Simulation summary

Crystal	Space group	Theory	K0 [GPa]
Sc5Ga2Sb	I4/mcm	r2SCAN+rVV10	80
Sc4Sb3Te	Pm-3m	r2SCAN+rVV10	73
MoOBr3	P21/c	r2SCAN+U+rVV10	18
La4N3F	Pm-3m	DFT-r2SCAN	123
LiSr2ReO6	I4/m	r2SCAN+rVV10	104
Y4TlS2	Cmcm	DFT-r2SCAN	77
Y3Ru	Pnma	DFT-PBEsol	65
Ca2InTaO6	R3	DFT-r2SCAN	156